the gas-phase ion-pair formation e⁻ + Ni(MeCp)H → NiH⁺ + MeCp⁻ + e⁻ was studied in r2SCAN-D4//ωB97X-D3(BJ) (remark: not checked against measurements), where its reaction threshold energy from thermochemistry at 0 K equals 10.06 eV.
Within ωB97M-V//ωB97X-D3(BJ), the gas-phase dissociative ionization e⁻ + SnCl3(NEt2) → SnCl3 + NEt2⁺ (rearranged) + 2 e⁻ (remark: not checked against measurements) is found to have a reaction threshold energy from thermochemistry at 0 K of 7.62 eV.